{"compound": "SrAuSF", "space_group": "P4/nmm", "method": "DFT (PBEsol)", "volume [A^3/atom]": 18}
{"compound": "cadmium sulfide", "space_group": "P6₃mc", "method": "OFR2", "calculated min. direct gap [eV]": 1.196, "experiment": "CdS (zincblende, F-43m): band gap 2.4 eV (300 K, direct)"}
{"compound": "Pd2B", "space_group": "Pnnm", "system": "-2.4% biaxial strain in the (100) plane", "method": "PET-MAD-S 1.6 (machine-learned potential)", "remark": "without LO-TO splitting", "highest-frequency Γ mode without LO–TO splitting [cm⁻¹]": 596}
{"compound": "CaMg₂P₂", "space_group": "P3̄m1", "method": "DFT (r2SCAN)", "lowest zone-centre optic mode frequency (negative when imaginary) [cm⁻¹]": 169.1, "average lattice thermal conductivity at 300 K [W/mK]": 8.708, "lattice contribution to the thermal conductivity normal to the c axis at 300 K [W/mK]": 9.097, "c-axis κ_lat at 300 K [W/mK]": 7.930, "average lattice thermal conductivity of the isotopically pure crystal at 300 K [W/mK]": 8.963}
{"compound": "BaWF₆", "space_group": "Fm3̄m", "system": "under uniaxial strain of -2% in the [001] direction", "method": "DFT (PBEsol)", "strain energy per atom [meV/atom]": 3.493, "axial stress under uniaxial loading (tensile positive) [GPa]": -2.661}
{"compound": "PbCd₃SeTe₃", "space_group": "Pmm2", "method": "r2SCAN+rVV10", "volume [A^3/atom]": 36}
{"compound": "GaAl₂P₃", "space_group": "Imm2", "system": "under uniaxial strain of -2% in the [100] direction", "method": "B3LYP", "calculated Eg [eV]": 2.8}
{"compound": "half-Heusler LuNiSb", "space_group": "F4̄3m", "method": "PET-OMAD-S (machine-learned potential)", "remark": "without LO-TO splitting", "highest-frequency Γ mode without LO–TO splitting [cm⁻¹]": 184}
{"compound": "aluminum monotelluride", "space_group": "Fmm2", "method": "r2SCAN+D3(BJ)", "formation energy per atom [eV/atom]": -0.4}
{"compound": "Ag₂TlBiCl₆", "space_group": "R3", "system": "(0001) plane strained biaxially by +3%", "method": "DFT (r2SCAN)", "static dielectric constant ε0": 15}
{"compound": "Mo₇Ge", "space_group": "Pm3̄", "method": "DFT (r2SCAN)", "volume [A^3/atom]": 16}
{"compound": "KPN₂", "space_group": "Fd3̄m", "method": "hybrid DFT (HSE06)", "formation energy per atom [eV/atom]": -0.5}